{"formula": "interstitial Cl in amorphous InGaZnO4 (cooled at 3 K/ps)", "case": "charge -1, as a chloride ion, with Cl bonded to Zn at 2.33 Å, Ga at 2.35 Å", "xc": "r2SCAN meta-GGA", "remark": "a learned potential made the glass", "harmonic frequency of the defect's highest localized mode with the host clamped [1/cm]": 284, "Bader partial charge on that chlorine [e]": -0.64}